DFT results

Zn2CdS2Se (Imm2) / r²SCAN0 / theoretical energy gap 3.23 eV
Sb2Te5 (Fdd2) / optPBE-vdW (remark: doubtful: it relaxed to a cell whose proportions differ from the given one's by over 8%) / theoretical energy gap 0.51 eV
InBN2 (P-4m2), +0.75% biaxial strain parallel to (110) / EV93 / theoretical energy gap 0.86 eV
Zn3Cd2Se3Te2 (R3m), +1% biaxial strain parallel to (11-20) / rSCAN / theoretical energy gap 0.33 eV
TlKI2 (R3m) / DD-RSH-CAM / theoretical energy gap 4.52 eV
SrCs2F4 (I4/mmm), +0.5% biaxial strain parallel to (001) / WC / theoretical energy gap 5.77 eV
MgCd3Zr4Zn4 (I4mm) / HSEsol / theoretical energy gap 0.00 eV
Al4P3As (R3m), -1% biaxial strain parallel to (0001) / RS-DDH / theoretical energy gap 2.02 eV
Zr3Zn (Pm-3m) / PBEsol / theoretical energy gap 0.00 eV
Pb3CdSeTe3 (R3m) / r²SCAN0 / theoretical energy gap 1.59 eV
MgK2I4 (I4/mmm) / PBEsol / theoretical energy gap 2.50 eV
CoNiGeSi3 (R3m) / LDA / theoretical energy gap 0.00 eV
Mo2LaSi2C (P4/mmm) / LAK / theoretical energy gap 0.00 eV
MgSnO3 (R3c) / SOGGA11-X / theoretical energy gap 6.19 eV; vs experimental value: MgSnO3 (phase not stated): optical gap = 3.38 eV (film, direct allowed, spray-deposited from 1:1 Mg:Sn solution, annealed at 500 C, Tauc plot)
SnPdPtMg (F-43m), using the MgPtPdAl cell parameters / HSE06 / theoretical energy gap 0.00 eV
Ga2C (P-3m1), using the Al2C cell parameters / r²SCAN-L / theoretical energy gap 0.00 eV